Simulation summary

crystal; symmetry; case; functional; remark; result
the reaction CH2N* → CH2* + N* on Al-terminated Al3Ti(110); -; -; harmonic transition-state theory on RPBE//rev-vdW-DF2; -; "log10 of the forward rate constant in s⁻¹ at 200 °C 1.3; log10 of the forward rate constant in s⁻¹ at 300 °C 3.4; log10 of the forward rate constant in s⁻¹ at 400 °C 4.9; log10 kb (s⁻¹ per site, unit coverages) at 300 °C 1.1"
gaseous Ir(EtCp)(CO); -; name: carbonyl(ethylcyclopentadienyl)iridium; ωB97M-V without VV10//ωB97X-D3(BJ); "not checked against measurements; a ground state's spin is unsure"; orientationally averaged static electronic polarizability 19.6 Å³
InGaZnO4 (R3m) with [Hf_In] = 7.7×10²⁰ cm⁻³ (6.25% of all In sites); -; crystal with Ga and Zn in separate layers, periodic array of neutral dopants, at the undoped r2SCAN lattice, site symmetry 3m, no spin-orbit coupling; r2SCAN; "the same calculation in HSE06 missed its lab check; another form is close in energy, and other methods may prefer it"; "Fermi energy EF above the valence-band maximum (VBM) 2.744 eV; blue shift of the absorption edge 1.004 eV; electron optical effective mass 0.397 m₀; unscreened plasma frequency 1.63 eV"
isolated H⁰–N⁰ atom pair; -; lowest electronic state found, classical scattering by the repulsive part of the potential, by centre-of-mass energy; scalar-relativistic MP2; not checked against measurements; "cross section for momentum transfer at an energy of 100 eV 0.380 Å²; cross section for momentum transfer at an energy of 300 eV 0.143 Å²; cross section for momentum transfer at an energy of 1000 eV 0.0334 Å²"
Mo(110) with no preadsorbed species; -; "band of the C-C stretch of CH3 bonded to C (mixed with the rock of CH3 bonded to C; skeletal bend at S bonded to C and three Mo; one mode per cell) at the reacting site after the step EtSH → SEt* + H* (EtSH dissociates at a bond to H), 1.1 nm² cell"; rev-vdW-DF2; "not checked against measurements; the product may have lower forms"; integrated IR absorption intensity per cell, polarised along the surface normal 0.8 km/mol
bare (10-10) face of hexagonal wurtzite ZnO; -; ligand transfer O* + COCl2 → O-COCl* + Cl*, which hands Cl to a top Zn atom (originally bonded to 3 O), 1.34 nm² cell; rev-vdW-DF2//r2SCAN+rVV10; not checked against measurements; "E(TS) − E(adsorbed state) 0.05 eV; energy of the transition state relative to the isolated reactants -0.58 eV; backward reaction barrier 2.14 eV; overall energy barrier (largest energy rise from any state to any later state) 0.05 eV"
the reaction SiF2I2* → SiFI2* + F* on Si-terminated PtSi(011) (axes b < a < c); -; -; harmonic transition-state theory on rev-vdW-DF2; "this method missed its lab check on barriers; a lower path, on which other bonds change too, may exist; further bonds break past the saddle"; "log10 of the forward rate constant in s⁻¹ at 200 °C 6.3; log10 of the forward rate constant in s⁻¹ at 300 °C 7.5; log10 of the forward rate constant in s⁻¹ at 400 °C 8.3; log10 kb (s⁻¹ per site, unit coverages) at 300 °C -4.1; log10 γ at 300 °C, γ = reaction probability per gas-surface collision -5.8"
reaction Rh(cod)(Cp)* + O* → Rh(Cp)* + cyclo[CH(O)CH2CH2CHCHCH2CH2CH]* on Rh(111); -; cod: 1,5-cyclooctadiene; RPBE//rev-vdW-DF2; "the path may rise further; only an estimate, as no saddle converged"; activation energy relative to the separately adsorbed reactants 1.75 eV
gas-phase reaction Ru(C6H6) + Si(OH)(NH2)3 → RuH(OSi(NH2)3)(C6H6); -; "second reactant: a molecular model of a silanol on nitride; surface modeled: silicon nitride"; ωB97M-V//ωB97X-D3(BJ) (ωB97X-V for some structures); "not checked against measurements; another of the model's groups binds in the highest saddle, which may lie too low"; 298 K activation enthalpy for the triplet channel measured from the separated-reactant asymptote 10.7 kJ mol⁻¹
chlorinated monoclinic HfO2(-111) surface at a Cl coverage of 9.2 nm⁻²; -; reaction Hf* + DME(g) → Hf(DME)* (DME = 1,2-dimethoxyethane) at a top Hf atom (originally bonded to 4 O and 3 Cl), 1.31 nm² cell; HSE06-D3(BJ)//r2SCAN+rVV10; "not checked against measurements; includes the strain of a crowded layer; may include a rearrangement of the surface"; ΔE of ligand uptake -1.13 eV
Si2N2O/Si(001) interface; -; Si dangling bond (backed by three Si, a centre of the Pb family) near the interface, 0.8 Å into the Si from interface 1, total charge 0, reaction: Si-H + H′2 → Si-H′ + HH′; RPBE; "one path at one site in one model; the same calculation in HSE06 missed its lab check"; "relative energy of the initial configuration (zero: neutral passivated defect alone + gaseous H2) 0.91 eV; transition-state energy ETS referenced to the isolated neutral passivated dangling bond and H2(g) 3.19 eV; relative energy of the final state (zero = neutral passivated site alone + H2 gas) 0.87 eV"
the aqueous equilibrium C2H6O7P2²⁻ ⇌ C2H5O7P2³⁻ + H⁺; -; ligand, in any protonation state: 1-hydroxyethane-1,1-diphosphonate; LC-ωPBE-D3(BJ)/SMD//B3LYP-D4 with no outer waters and a literature proton hydration energy; "the same calculation in ωB97M-V/SMD missed its lab check; the method's mean absolute error on like measurements is 3.8 log units"; dissociation constant (pKa, 25 °C) 11.1
alpha-quartz silicon dioxide; -; point defect Na_i, charge 0, spin 1/2, about C1 symmetry, nucleus: O with 2 Si at 1.60 to 1.61 Å, 3.75 Å from the atom with the most spin; HSE06; this charge is never the stable one; "smallest-magnitude principal value of the ¹⁷O hyperfine tensor -10.0 MHz; oxygen-17 hyperfine interaction tensor eigenvalue with the middle absolute value -10.1 MHz; ¹⁷O A-tensor eigenvalue of largest magnitude -13.0 MHz; core correction A1c to the ¹⁷O Fermi-contact hyperfine coupling 0.41 MHz"
wet-etch step in which aqueous OH⁻ breaks the Si-O bond of the SiGe oxide model Si(OH)3-OGe(OH)3; -; 3 further explicit waters, etchant at 1 mol/L, associative path; LC-ωPBE-D3(BJ)/SMD//B3LYP-D4; "this method missed its lab check; the change with temperature is unreliable"; log10 k (Eyring, per bond, k in s⁻¹, 80 °C, 1 M etchant) 5.7
rutile TiO2; P42/mnm; C on O's site; r2SCAN with HSE06 band edges; "a charge may not be stable; an unsure finite-size correction; the host's gap is unsure"; "(6+/2-) defect level above the top of the valence band 2.63 eV; (6+/2-) defect level below the bottom of the conduction band 0.75 eV"
H-free amorphous silicon oxycarbide with 9 at.% C (Si42C10O64 model); -; one CO molecule, at one cell's lowest site, centred 3.07 Å from the nearest atom of the undisturbed glass, closest contact C to O 2.94 Å, at rest; r2SCAN+rVV10; "the glass is a bond-switching model; for the intact gas, which may also react with the glass"; "largest harmonic wavenumber of the guest species with the host immobilized 2180 cm-1; 2nd highest harmonic frequency of the guest (host atoms fixed) 160 cm-1; harmonic wavenumber ν̃ of the 3rd highest guest mode in a rigid glass matrix 130 cm-1; 4th highest guest harmonic frequency in the frozen-host approximation 90 cm-1; 5th highest guest harmonic frequency in the frozen-host approximation 80 cm-1; 6th highest guest harmonic frequency in the frozen-host approximation 40 cm-1"